Simulation summary

H at an interstitial site near the interface between (001)-oriented silicon and its SiO2 overlayer in model 2, 7.0 Å from interface 2 into the Si, q = +1: bonded to 2 Si, q = -1: bonded to 1 Si
functional: hybrid DFT (HSE06)
remark: one site in one model; shallow levels aren't counted; its depth differs with its charge
equilibrium charge state at EF = E_VBM of Si: 1 e
most stable charge state for a Fermi level at the Si conduction-band edge: -1 e